{"compound": "Ni₂Al₃", "space_group": "P3̄m1", "system": "Bi incorporated on the Ni sublattice", "method": "r²SCAN", "Bader charge on Bi [e]": -1.30, "atomic magnetic moment of bismuth [μ_B]": 0, "relaxation volume ΔV_rel [Å³]": 22.0, "closest Bi-Al contact [Å]": 2.59, "closest Bi-Ni contact [Å]": 2.76}
{"compound": "TiC", "space_group": "Fm-3m", "system": "Bi on C's site", "method": "r²SCAN", "Bader charge on Bi [e]": -0.35, "atomic magnetic moment of bismuth [μ_B]": 0, "relaxation volume ΔV_rel [Å³]": 22.5, "closest Bi-Ti contact [Å]": 2.47, "closest Bi-C contact [Å]": 3.09}
{"compound": "AuAl₂", "space_group": "Fm3̄m", "system": "Bi incorporated on the Al sublattice", "method": "r²SCAN", "Bader charge on Bi [e]": 0.15, "atomic magnetic moment of bismuth [μ_B]": 0, "relaxation volume ΔV_rel [Å³]": 15.2, "closest Bi-Au contact [Å]": 2.78, "closest Bi-Al contact [Å]": 3.11}
{"compound": "bismuth interstitial in amorphous NbN", "system": "optimized from starting points in the largest free-volume pockets, avg. over sites", "method": "r²SCAN", "remark": "a learned potential made the glass", "net Bader charge on Bi at the saddle point of the lowest-barrier jump [e]": -0.11, "V_Bader(Bi) at the lowest-barrier saddle point [Å³]": 24.7, "magnetic moment of Bi at the saddle point of the lowest-barrier hop [μ_B]": 0, "first-neighbor distance of Bi at the saddle of the hop with the lowest activation energy [Å]": 2.48}
{"compound": "Cu", "space_group": "Fm-3m", "system": "cleavage through a sheet of Bi on Cu sites in the (111) plane, 6.03 Bi per nm² or 1 per 3 primitive cells of the plane, neutral cell, cut between atomic planes 2.06 Å apart, with Bi on the relaxed surface after cleaving", "method": "r²SCAN", "Bader charge on Bi [e]": 0.11, "closest Bi-Cu contact [Å]": 2.752, "vertical position of Bi with respect to the outermost host atom (positive outward) [Å]": 1.09}
{"compound": "VN", "space_group": "P-6m2", "system": "Bi migration by the vacancy mechanism, on N's site, paired with a vacancy of N", "method": "r²SCAN", "remark": "a structure wasn't relaxed in its final electronic state", "bismuth Bader net charge in the minimum-energy state [e]": -0.46, "Bi magnetic moment in the lowest-energy configuration [μ_B]": 0, "relaxation volume Ω_rel of the lowest-energy state [Å³]": 24.1, "d_min(Bi-V) in the lowest-energy configuration [Å]": 2.35, "d_min(Bi-N) in the lowest-energy configuration [Å]": 2.82}
{"compound": "bismuth interstitial in amorphous La₂O₃", "system": "net charge +1, mean of the cells", "method": "r²SCAN", "remark": "a learned potential made the glass", "Bi Bader charge, initial configuration of migration [e]": 0.60, "total spin moment at the initial state (IS) of the hop [μ_B]": 0.0, "closest-atom distance from Bi at the starting site for migration [Å]": 2.20, "glass strain energy at the initial minimum of the migration path [eV]": -0.24}
{"compound": "bismuth interstitial in amorphous Pd₈₀Si₂₀", "system": "optimized from starting points in the largest free-volume pockets, avg. over sites", "method": "r²SCAN", "remark": "a learned potential made the glass", "Bi Bader charge at the local minimum [e]": 0.67, "V_B(Bi), relaxed site [Å³]": 19.3, "magnetic moment on Bi at its relaxed site [μ_B]": 0, "shortest Bi–X distance (X = any atom), relaxed geometry [Å]": 2.65}